Calculated properties

amorphous oxide of Ga and Zn in the atomic ratio 1:1, O atom (bonded to 3 Ga; 3.00 Å from the defect) at an O vacancy (charge 0; the missing O was bonded to 2 Ga and 1 Zn; nearest metals Ga at 1.5 Å, Ga at 1.6 Å, Zn at 2.3 Å, Zn at 3.3 Å and Ga at 3.6 Å); r²SCAN (remark: such values missed their lab check; a learned potential made the glass); electric quadrupole coupling constant C_Q of the O-17 nucleus 5.88 MHz; asymmetry η_Q of the quadrupole coupling tensor 0.37
platinum in place of an tantalum atom in amorphous Ta4N5, site average; PBEsol on r2SCAN geometries (remark: not checked against measurements; a learned potential made the glass; some hops differ from the host atom's; only 1 site gave a value; sites were chosen for an easy hop of the host's atom); solute–vacancy binding energy for an adjacent Ta vacancy (positive = attraction) -0.12 eV; ΔQ relative to Ta self-diffusion (ΔE_m − E_b, vacancy mechanism, E_b > 0 for attraction) 1.14 eV
amorphous multicomponent oxide with In, Ga and Zn cations in a mole ratio of 10:1:1, O atom (bonded to 2 In and 1 Ga; 3.09 Å from the defect) at an O vacancy holding one H (charge -1; as H on metal; the missing O was bonded to 3 In and 1 Ga; nearest metals In at 1.8 Å, Ga at 1.9 Å, In at 2.4 Å, In at 2.8 Å and In at 3.4 Å); r²SCAN (remark: such values missed their lab check; a learned potential made the glass; it may ionize in a larger cell; metals trap two of the electrons, and in HSE06 such forms are almost never as stable as charge +1); electric quadrupole coupling constant C_Q of the O-17 nucleus 3.49 MHz; asymmetry η_Q of the quadrupole coupling tensor 0.76
C (Fd-3m), B_C–Ge_C pair, charge 0, spin 1/2, about C3v symmetry, nucleus: B with 3 C at 1.54 Å and 1 Ge at 1.86 Å, part of the defect and with the most spin; r2SCAN on HSE06 geometries (remark: in a test radical the isotropic part was over 25% off the all-electron value); isotropic ¹¹B hyperfine coupling constant 52.1 MHz; ¹¹B anisotropic hyperfine constant b (A∥ = a + 2b) 24.8 MHz
gaseous CH3C(CH2)CH3, 10 Pa in N2 diluent (100 Pa); unimolecular rate theory on ωB97M(2)//PBE0-D3(BJ) (remark: the same calculation in ωB97M-V missed its lab check on main-group rates; faster routes may be missing); log10 of the upper limit to the total single-step unimolecular decomposition rate in s⁻¹ at 100 °C -35.3; log10 of the upper limit to the total single-step unimolecular decomposition rate in s⁻¹ at 200 °C -24.3; log10 of the upper limit to the total single-step unimolecular decomposition rate in s⁻¹ at 300 °C -17.0; log10 of the upper limit to the total single-step unimolecular decomposition rate in s⁻¹ at 400 °C -11.9
F-43m phase of AlSb with Ge-for-Sb substitution at 6.25% of the Sb positions (doping level 1.1×10²¹ cm⁻³), periodically repeated neutral impurity, at the pure host's r2SCAN+rVV10 lattice constants, SOC not included; HSE06 on r2SCAN geometries (remark: not checked against measurements); host-core-aligned shift of the valence band maximum (VBM) with doping 0.141 eV; Bloch character retained by the valence band edge 99 %; Ge character at the top of the valence band 5.6 %; doping-induced conduction band edge shift (aligned at the host cores) 0.069 eV; spectral weight retained by the conduction band edge 100 %; Ge share of the CB edge 1.5 %
amorphous HfO2 surface carrying 6.7 × 10¹⁴ OH/cm², band of the bend of OH bonded to Hf (one mode per cell) at the reacting site before the step O-H* + HfCl4 → O-HfCl3* + HCl, computational cell 1.2 nm² in area; r2SCAN+rVV10 (remark: such values missed their lab check in r2SCAN+rVV10; one small patch, and a learned potential made the glass); harmonic normal-mode frequency 822 cm-1; harmonic freq. (deuterated, H → D) 611 cm-1
AuAl2 (Fm-3m), Re_Au, element-rich limits at μ_i = μ_i(pure element) or where a vacancy formation energy reaches zero, other compounds neglected; r²SCAN (remark: not checked against measurements); solution energy of Re under Au-rich conditions, relative to bulk Re 2.17 eV; solution energy of Re under Al-rich conditions, relative to bulk Re 0.72 eV
Si(100)-(2×1):F with F–Si–Si–F dimers, C atom (in C2H8NSi; bonded to 3 H and N; one of 2 alike) of reacted SiH3(NMe2) (split into C2H8FNSi (with F from the slab, with no bond to the surface) and H (on Si)), adsorption density 0.85 nm⁻²; r2SCAN+rVV10 (remark: other products may be lower); smallest bond length d(C–H) 1.09 Å; C-H bond length (max) 1.10 Å; bond length d(C-N) 1.45 Å; z − z(top heavy atom of the adsorbate-free surface) 2.4 Å
amorphous oxide of In and Ga in the atomic ratio 1:5, O atom (bonded to 3 Ga; 3.87 Å from the defect) at interstitial H (charge -1; as a hydroxyl; nearest metals Ga at 2.3 Å, Ga at 2.7 Å, Ga at 2.7 Å, Ga at 2.7 Å and In at 2.8 Å); HSE06 on r2SCAN geometries (remark: such values missed their lab check; a learned potential made the glass; metals trap two of the electrons, and in HSE06 such forms are almost never as stable as charge +1; includes a lasting rearrangement of the glass; the sign means little, as η is near 1); electric quadrupole coupling constant C_Q of the O-17 nucleus 3.92 MHz
Ru2Al3 (I4/mmm), K diffusion by exchange with a vacancy, Al-site substitutional–vacancy pair, vacancy also on the Al site; r²SCAN; Q_Bader(K), lowest-energy state 0.48 e; magnetic moment of K in the lowest-energy state 0 Bohr magnetons; defect relaxation volume in the ground state 4.2 Å3; minimum K-Ru distance in the ground state 2.55 Å; minimum K-Al distance in the ground state 2.69 Å
reaction Si2Cl6* → SiCl2SiCl3* + Cl* on Si-terminated TaSi2(10-12) precovered with 6.5 CH3 per nm², slab area 1.53 × 10⁻¹⁴ cm² per cell; rev-vdW-DF2 (remark: the surface itself rearranges; the barrier may be too low, as DFT didn't follow the whole path); silicon-chlorine distance in the activated complex (bond being broken) 2.46 Å; magnitude of the imaginary frequency at the transition state in the rigid-slab approximation 78 cm-1; net atomic Bader charges summed over the adsorbate in the transition state -0.63 e; ZPE correction to E_a,fwd -0.05 eV
α-cristobalite SiO2(101) with 4.9 single silanols per nm², reaction O-Sn(iPr)(NMe2)2* + H2O → O-Sn(iPr)(NMe2)(OH)* + HNMe2 (co-reactant's ligand exchange; following O-H* + Sn(iPr)(NMe2)3 → O-Sn(iPr)(NMe2)2* + HNMe2; the grafted Sn is bonded to one O of the surface), 1.63 nm² cell; r2SCAN+rVV10; calculated thin-slab E_g including surface states prior to reaction 4.06 eV; calculated energy gap of the thin slab including surface states at the reaction's saddle point 4.01 eV; calculated E_LUMO − E_HOMO of the thin slab after the step (surface states counted, any volatile product removed) 3.84 eV
Zn2SnO4 (P4122) with H on 1.56% of the O sites (7.7×10²⁰ cm⁻³), periodic array of neutral dopants, site beside 3 Zn and 1 Sn, at the undoped r2SCAN lattice, a competing form, moved to the site beside 2 Zn and 2 Sn, site symmetry 1; r²SCAN (remark: not checked against measurements); ΔE with respect to the energetically preferred structure of site symmetry 1 0.38 eV; ⟨d_NN⟩ around H 2.240 Å; d_min(H–NN) 2.005 Å; longest H nearest-neighbor bond length 2.542 Å; H off-centering distance 0.24 Å
substitutional C on an O site with added H near the amorphous HfO2/amorphous InGaZnO4 interface, depth in a-InGaZnO4 = 3.1 Å, relative to interface 1; HISS (remark: one site in one model; one charge is only metastable; the glass itself may hold the carrier; the passivant doesn't stay bonded at the defect; includes a wider rearrangement of the stack; an unsure charge correction; its depth differs with its charge; the same calculation in HSE06 missed its lab check); Fermi level above the amorphous InGaZnO4 VBM at which charge states +7 and +3 have equal formation energy 3.76 eV; Fermi level above the amorphous InGaZnO4 VBM at which charge states +5 and +4 have equal formation energy 3.93 eV
Hf0.5Zr0.5O2 in the polar orthorhombic Pca2_1 structure with N substituted on 3.12% and F on 3.12% of the anion sites, fully relaxed (zero stress), one Hf16Zr16O60N2F2 SQS realization, single ferroelectric domain, Voigt axes 1 ∥ long lattice vector and 3 ∥ P counted from fluorite; r²SCAN (remark: not checked against measurements); piezoelectric charge constant d33 -1.0 pm/V; piezoelectric charge constant d31 -3.6 pm/V; piezoelectric charge constant d32 -2.2 pm/V; piezoelectric charge constant d15 -3.5 pm/V; piezoelectric charge constant d24 6.9 pm/V; effective piezoelectric coefficient d33,f of a clamped film along c -2.68 pm/V
hydroxylated α-Al2O3(0001) (15.3 bridging OH nm⁻²), reaction O-H* + Ge(NMe2)4 → O-Ge(NMe2)3* + HNMe2 (first ligand exchange), simulation box cross-sectional area: 1.37 nm2; HSE06-D3(BJ)//r2SCAN+rVV10 (remark: not checked against measurements); E(pre-reaction complex) − E(surface) − E(gas-phase reactant) -1.15 eV; final-state energy with the by-product desorbed, referenced to the isolated reactants -0.77 eV; final-state energy with the by-product desorbed, referenced to the isolated reactants (best site found) -0.85 eV; reaction energy ΔE from non-interacting reactants to adsorbed products, desorption not included -1.28 eV; desorption energy of the gas-phase product 0.51 eV
2D α-In2Se3-like AlGaSe2Te with the bottom-to-top atomic sequence Se-Al-Te-Ga-Se, a polar form but with AbBaC stacking, lattice not re-relaxed but taken from the polar form, the one with its fourfold metal below; r²SCAN (remark: not checked against measurements; the gap closes away from the polar form, so it's sensitive to the k-mesh; the polar form is unstable); energy relative to the polar phase -19.66 meV per 5-atom cell
amorphous Al2O3 on amorphous In3GaZn2O8, Ga atom (bonded to 4 O at 1.81 to 1.87 Å; 3.4 Å from the defect's centre; 0.2 Å into the amorphous In3GaZn2O8 from the interface) at an O vacancy with added NH (charge +3; spin moment 1 μB; 1.0 Å into the amorphous In3GaZn2O8 from the interface) in a stack; PBEsol ΔSCF on HSE06 geometries (remark: atoms' shifts narrowly missed their lab check; one small model of the interface; includes a wider rearrangement of the stack; atoms move off their sites); initial-state contribution to the Ga 2p core-level shift relative to the same atom without the defect 0.59 eV; Ga 2p chemical shift due to final-state effects, relative to the same atom in the defect-free system -0.01 eV
organosilicate glass (SiCOH) with CH3/Si = 2/3 (Si27C18O45H54 model), one H2O molecule, at one cell's bottleneck, in a ring of 12 Si and 12 O atoms, centred 2.22 Å from the nearest atom of the undisturbed glass, closest contact H to H 1.95 Å, at the transition state; r2SCAN+rVV10 (remark: the glass is a bond-switching model; a lower path may be missing); ω_harm of the guest (7th highest mode, fixed host) 190 cm-1; ω_harm of the guest (8th highest mode, fixed host) 120 cm-1
Si3≡Si• dangling bond near the Al2O3/Si(001) interface, 0.5 Å into the Si from interface 2, the lower (001) face of Si against Al2O3, total charge 0, reaction: Si-H → H in one of that atom's back bonds; HISS + transition-state theory with a kT/h prefactor (remark: one path at one site in one model; the same calculation in HSE06 missed its lab check); log10(k_forward [s⁻¹]), ZPE included, at 125 °C -9.8; log10(k_forward [s⁻¹]), ZPE included, at 400 °C -0.3; log10(k_rev/s⁻¹) with zero-point energy correction at 125 °C 9.1; log10(k_rev/s⁻¹) with zero-point energy correction at 400 °C 10.9
interstitial H in amorphous In-Ga-Sn-Zn oxide (In:Ga:Sn:Zn = 2:1:1:2), realization no. 5 of the 145-atom cell; HSE06 (relaxed in HSE06) + transition-state theory with r2SCAN prefactors (remark: a learned potential made the glass; the activation energy is too high, to judge by measurements on In-Ga-Zn oxides); log10 of the defect diffusivity in cm²/s, charge +1, 100 °C -18.5; log10 of the defect diffusivity in cm²/s, charge +1, 200 °C -14.8; log10 of the defect diffusivity in cm²/s, charge +1, 300 °C -12.3; log10 of the defect diffusivity in cm²/s, charge +1, 400 °C -10.6
amorphous multicomponent oxide with In, Ga and Zn cations in a mole ratio of 5:1:3, O atom (bonded to 1 In and 3 Zn; 3.59 Å from the defect) at an O vacancy with one H 3.7 Å away (charge +1; as H on metal; the missing O was bonded to 3 In and 1 Zn; the metals nearest to the vacant site are Zn at 1.6 Å, In at 2.1 Å, In at 2.6 Å, Zn at 3.0 Å and In at 3.0 Å); LAK on r2SCAN geometries (remark: such values missed their lab check; a learned potential made the glass); electric quadrupole coupling constant C_Q of the O-17 nucleus 2.65 MHz
o-ZrO2 (Pca2_1) anion-doped with Se on 3.12% of the anion sublattice, fully relaxed Zr32O62Se2 supercell, single-domain, x_1 along the long axis and x_3 along P, with P referenced to fluorite; HSE06 (remark: not checked against measurements); piezoelectric charge constant d33 -1.9 pm/V; piezoelectric charge constant d31 -2.7 pm/V; piezoelectric charge constant d32 -5.1 pm/V; piezoelectric charge constant d15 -4.1 pm/V; piezoelectric charge constant d24 10.1 pm/V; effective piezoelectric coefficient d33,f of a clamped film along c -4.43 pm/V
NbAs (I41md), free-standing 4.12 nm thick (001) film, 28-atomic-layer slab, asymmetrically terminated, topmost layer Nb, 300 K, J ∥ lower-σ in-plane <100> axis; r²SCAN (remark: not checked against measurements; magnetic here, unlike the bulk, perhaps spuriously; very sensitive to the Fermi level); ballistic conductance per unit width for a Fermi level shift of -0.2 eV 13.6 G₀/nm; ballistic conductance per unit width for a Fermi level shift of -0.1 eV 10.9 G₀/nm; ballistic conductance per unit width for a Fermi level shift of +0.1 eV 6.09 G₀/nm; ballistic conductance per unit width for a Fermi level shift of +0.2 eV 8.65 G₀/nm
m-ZrO2, Ge_Zr–Nb_Zr pair, charge +1, atom: Nb with 7 O at 1.92 to 2.32 Å, part of the defect; HSE06 ΔSCF on r2SCAN geometries (remark: such values missed their lab check, which had only other elements); Nb 3d core-level binding energy shift relative to substitutional Nb on the Zr site in charge state +1 -0.24 eV
HfO2:Y (Pca2₁, 12.5% cation-site substitution, 3.12% of O sites vacant for charge balance), (111) film, equibiaxial strain -2%, one SQS realization (Hf28Y4O62), lowest unconstrained path found for polarization switching in 32 f.u.; PBEsol (remark: not checked against measurements); energy barrier for polarization reversal 52.9 meV per formula unit
Mo monovacancy on the mixed Mo–Si termination of C11b MoSi2(110), bulk-terminated surface; PBEsol (remark: the same calculation in r2SCAN missed its lab check on pure metals' adatoms; a lower path may exist; this ideal face wouldn't be stable in equilibrium); migration barrier along [-110] 2.37 eV; migration energy perpendicular to [-110] 2.49 eV
B- and P-doped silica glass with B:P:Si = 3:2:14 (simulated as Si28B6P4O75), reaction P-O + CH3OH → P-OCH3 + H-O of one molecule with one P-O bond, P–O scission at a site chosen as representative, 1.57 Å bond, target P bound to 4 O, leaving-group O shared by 1 P and 1 Si with a bridging angle of 123°; rev-vdW-DF2 on r2SCAN+rVV10 geometries (remark: the same calculation in r2SCAN+rVV10 missed its lab check on reaction energies; the glass is a bond-switching model); energy of reaction from the separated gas molecule and glass, negative when energetically favored 0.02 eV
Ga2O3 (amorphous), O atom (bonded to 4 Ga at 1.86 to 2.25 Å), defect-free quenched configuration #7; r2SCAN with semicore states (remark: such values missed their lab check; a learned potential made the glass); electric quadrupole coupling constant C_Q of the O-17 nucleus -4.20 MHz
chlorine incorporated in place of oxygen in an amorphous oxide of In, Ga and Zn in the atomic ratio 1:4:1, E_F = E_C, with ½Cl2 and ½O2 as reference states; DD-PBE0 (remark: a learned potential made the glass; not checked against measurements; some of its traps are shallow in r2SCAN, and may ionise in a larger cell); standard deviation of the formation energy over sites, charge state -1 0.18 eV
hexagonal La2O3 (P-3m1), Al on La's site next to Zr on La's site, charge 0, spin 1/2, about Cs symmetry, nucleus: Al with 4 O at 1.78 to 1.84 Å, 1 Zr at 3.12 Å and 2 La at 3.23 Å, part of the defect, 3.12 Å from the atom with the most spin; HSE06 (remark: this charge is never the stable one; the isotropic part lacks core polarization); ²⁷Al isotropic hyperfine coupling constant 43.9 MHz; ²⁷Al anisotropic hyperfine constant b (A∥ = a + 2b) 0.62 MHz